{"formula": "GaTeSe₂", "sg": "P1", "xc": "r2SCAN+rVV10", "mh* (∥ a) [m_0]": 0.50, "hole mass mh at 4° off the b-axis [m_0]": 2.3, "hole eff. mass (4° from ab-plane normal) [m_0]": 7.1}
{"formula": "C₁₈H₂₈N₂O₂", "sg": "P1̄", "xc": "r2SCAN+rVV10", "mh* (∥ a) [m_0]": 3.2}
{"formula": "rubidium sodium titanium fluoride (RbNaTiF₆)", "sg": "P312", "xc": "r²SCAN", "effective hole mass along the crystallographic c axis [m_0]": 30}
{"formula": "Sr2FeO3F", "sg": "P4/nmm", "xc": "r2SCAN+U", "hole effective mass in the ab plane [m_0]": 0.88}
{"formula": "dipotassium disulfide (K₂S₂)", "sg": "P6₃/mmc", "xc": "r2SCAN+rVV10", "hole effective mass in the ab plane [m_0]": 2.3, "effective hole mass along the crystallographic c axis [m_0]": 1.1}
{"formula": "PbNiO3", "sg": "R3c", "xc": "r2SCAN+U", "hole effective mass in the ab plane [m_0]": 5.0, "effective hole mass along the crystallographic c axis [m_0]": 3.2}
{"formula": "silver mercury iodide (AgHg₂I)", "sg": "R3m", "xc": "r2SCAN+rVV10", "hole effective mass in the ab plane [m_0]": 0.35, "effective hole mass along the crystallographic c axis [m_0]": 0.11}
{"formula": "NiPO4", "sg": "P21/c", "xc": "r2SCAN+U", "hole effective mass at 8° from the a* axis [m_0]": 4.8, "hole effective mass along the b axis [m_0]": 7.4, "hole effective mass at 8° from the c axis [m_0]": 16}